Calculations on Zr-substituted perovskite SrTiO3 (1 Zr on Ti sites per 4 formula units) (stress-free, space group P1, pseudocubic axes a ≤ b ≤ c) with PBEsol on r2SCAN+rVV10 geometries (remark: this method missed its lab check; its symmetry isn't settled) yield an ε∞,aa of 5.68, an ε∞ along b of 5.68 and a clamped-ion dielectric constant in the c direction of 5.51.

With r2SCAN-D4//ωB97X-D3(BJ), we obtain for the product complex of the gas-phase ligand exchange RhCl3 + BH3 → RhHCl2 + BH2Cl (singlet) (remark: not checked against measurements; a ground state's spin is unsure) a 298 K enthalpy referenced to the isolated reactants of -264.7 kJ mol⁻¹.

With detailed balance with unit sticking on rev-vdW-DF2, we obtain for Si-terminated PtSi(011) slab (axes b < a < c) carrying adsorbed SiH3N(CH3)2 (remark: this method missed its lab check on binding energies) a log10 k_des (s⁻¹) at 200 °C of 4.3, a log10 k_des (s⁻¹) at 300 °C of 6.6 and a log10 k_des (s⁻¹) at 400 °C of 8.2.

Calculations on an isolated pair of neutral Ca and Os atoms (lowest electronic state found) with scalar-relativistic r2SCAN yield a HOMO energy at 0.3 Å of -4.16 eV, a HOMO energy at 0.35 Å of -4.33 eV, a HOMO energy at 0.4 Å of -4.10 eV, a HOMO energy at 0.45 Å of -3.93 eV, a HOMO energy at 0.5 Å of -3.80 eV and a HOMO energy at 0.6 Å of -3.76 eV.